Compound  Symmetry  Case  Method  Remark  Result
reaction Ru(cymene)(chd)* + O* → Ru(cymene)* + cyclo[CH(O)CH2CH2CHCHCH]* on Ru(0001) precovered with 7.5 O per nm²  -  1.59 nm² cell, chd: 1,3-cyclohexadiene, cymene: p-cymene  optB88-vdW//rev-vdW-DF2  the same calculation in rev-vdW-DF2 missed its lab check on clean surfaces' barriers; includes a transfer of charge that depends on the cell, and is probably overstated; the path may rise further; only an estimate, as no saddle converged  activation energy relative to the separately adsorbed reactants 1.43 eV
alpha-BeO  -  Be-site W, growth conditions chosen to minimise the dopant's formation energy, chemical potentials of 0 eV (W) and -2.8 eV (Be) referenced to the elements  r²SCAN with HSE06 band edges  an unsure finite-size correction; not checked against measurements  formation energy in the +4 charge state with the Fermi level at the valence band maximum -5.13 eV; formation energy in the +3 charge state with the Fermi level at the valence band maximum -3.88 eV; formation energy in the +2 charge state with the Fermi level at the valence band maximum -1.70 eV; formation energy in the -3 charge state with the Fermi level at the valence band maximum 32.15 eV; formation energy in the -4 charge state with the Fermi level at the valence band maximum 40.99 eV
CaF2  Fm-3m  interstitial Ge, in the lowest form on its migration path  r²SCAN  not checked against measurements  relaxation volume of the defect with charge 0 34.4 Å3
OsAl  Pm-3m, No. 221  solute K atoms, rich limits from the elemental reference phases or the onset of spontaneous vacancy formation, neglecting secondary compound phases  optB86b-vdW on r²SCAN geometries  the same calculation in r2SCAN missed its lab check  Os-rich equilibrium activation enthalpy of diffusion via V_Al, with its most stable site as the zero of energy 6.62 eV; equilibrium Ea for Al-vacancy-assisted diffusion from the ground-state site, Al-rich 8.83 eV
reaction CoCp(CO)2* → Co(cyclo[CCHCHCHCH])(CO)2* + H* on Si-terminated CoSi2(111) precovered with 3.4 (Cp) per nm²  -  slab cell with a surface area of 1.49 nm²  RPBE//rev-vdW-DF2  the barrier may be far too high, as the path may not begin at the reactant's lowest pose; the surface itself rearranges; the layer rearranges into a higher form than its reference, and a lower one may exist; the search may have missed a lower arrangement of the layer  transition-state energy referenced to the vapour-phase reactant 3.92 eV
interstitial hydrogen near the interfaces of SiO2 with the two polar faces of Al0.25Ga0.75N  -  interface 2: SiO2 on the (000-1) N-terminated face of Al0.25Ga0.75N, site 4.8 Å into the Al0.25Ga0.75N, bonded to 1 N at q = +1, to 3 Al at q = -1  HSE  one site in one model  net spin polarization N↑ − N↓ in charge state -1 0.00 μB; shortest bond length of the H atom, to Al, charge state -1 1.755 angstrom; q_IAO(H), charge state -1 -0.30 e
vertically stacked bilayer of PtSSe over GaS (PtSSe ordered S-Pt-Se from below) in AbbA CaB stacking  -  sites labeled bottom to top, uppercase for anions and lowercase for cations, strained to the same lattice parameter  r²SCAN+rVV10  not checked against measurements  VBM energy at 0.23 of the way from Γ to K, with the vacuum level above the slab set to zero -5.463 eV; wavefunction weight on layer 1 from the bottom at the valence band edge Ev 49 %; wavefunction weight on layer 2 from the bottom at the valence band edge Ev 51 %; E_CBM at wave vector 0.75 × ΓK w.r.t. the vacuum above the top surface -4.153 eV; contribution of layer 1 from the bottom to the conduction band minimum 1 %; contribution of layer 2 from the bottom to the conduction band minimum 99 %
reaction AlH2(Cp)* → AlH2* + (Cp)* on Al-terminated D023-ZrAl3(110)  -  -  harmonic transition-state theory on rev-vdW-DF2  this method missed its lab check on barriers  log10(kf/s⁻¹) at 200 °C 6.8; log10(kf/s⁻¹) at 300 °C 7.9; log10(kf/s⁻¹) at 400 °C 8.7; log10 of the reverse reaction rate per site in s⁻¹ at unit coverages and 300 °C 10.6; log10 of the reactive sticking coefficient at 300 °C 0.0
monoclinic (P21/c) ZrO2 with Ca on 3.12% of the cation sites and Nb on 6.25% of the cation sites  -  stress-free, one quasi-random Zr29Nb2CaO64 cell  GGA-PBEsol  not checked against measurements  ΔE relative to the polar Pca2_1 phase -49.4 meV per formula unit
zinc-blende GaAs  F-43m  Si on As's site next to a vacancy of As, net spin 1 μB at charge +1 and 0 μB at charge 0  DD-r²SCAN  one charge is never the lowest (negative U)  offset ΔQ of the potential energy curve minima for charge states +1 and 0 9.24 amu^½ Å; peak atomic displacement for the +1/0 charge-state pair 0.83 angstrom
amorphous Ga-Zn oxide (Ga:Zn = 1:1)  -  O atom (neighbours Ga at 1.84 Å (which has 4 O), Zn at 1.92 Å (3 O), Zn at 1.93 Å (4 O); 2.82 Å from the defect) at an O vacancy holding one H (charge -1; as H on metal; the missing O was bonded to 1 Ga and 3 Zn; nearest metals Zn at 1.7 Å, Zn at 1.9 Å, Ga at 2.2 Å, Zn at 2.6 Å and Ga at 3.2 Å)  r²SCAN  not checked against measurements; a learned potential made the glass; metals trap two of the electrons; without the cell's charged background, about 0.2 eV higher per unit of positive charge; with the core hole its sign may differ  O 1s BE shift (initial state only) vs. mean O BE of the defect-free film -0.38 eV; initial-state O 1s core-level binding energy shift relative to the same atom in the defect-free structure -0.84 eV
Cl-decorated Σ19 (331)[1-10] symmetric tilt GB in face-centred cubic Cu  -  substituted for Cu, areal solute concentration 0.9 atoms/nm²  PBEsol + Landauer transport  the same calculation in r2SCAN missed its lab check on pure metals' clean boundaries; may not be converged  impurity-induced excess boundary resistance (resistance × area) 0.117 fΩ m²; specific resistance 0.369 fΩ m²; mean electron reflection probability 29.9 %; specific Landauer conductance (per unit area) 0.8107 ×10¹⁵ S/m²